Simulation summary

PW91 gives a 2D sheet of AlHO2 (remark: doubtful; without LO-TO splitting) a highest zone-center phonon frequency of 1379 cm-1.

PBEsol+D3 gives SiO2 (I41/amd) a formation energy of -2.9 eV/atom. Experiment gives SiO2 (α) a formation enthalpy of -910.7 kJ/mol (single crystal, 298.15 K, calorimetry).

PBEsol predicts that a 2D sheet of ordered MoS1.5Se0.5 (remark: doubtful) has an ionization energy of 5.6 eV.

LDA gives Li4AlTaO6 (Amm2) (-1.5% biaxial strain in the (100) plane) a theoretical smallest direct gap of 3.464 eV.

optB86b-vdW predicts that MoWS2Se2 (P-6m2) (remark: doubtful) has a hole mass (harmonic mean over directions) of 0.821 m_e.

r2SCAN gives MgSr2TeO6 (P4/mmm) (P4/mmm order with 33% unlike pairs) an energy relative to the Fm-3m order of 249.7 meV/atom.

PBE+D3(BJ) predicts that BiSbSTe2 (R3m) (-1% biaxial strain in the (0001) plane) (remark: without LO-TO splitting) has a highest zone-center phonon frequency of 209 cm-1.

r2SCAN gives elpasolite cesium lithium lanthanum chloride (+0.75% shear strain between [001] and [110]) (remark: doubtful) a hole mass (harmonic mean over directions) of 1.874 m_e.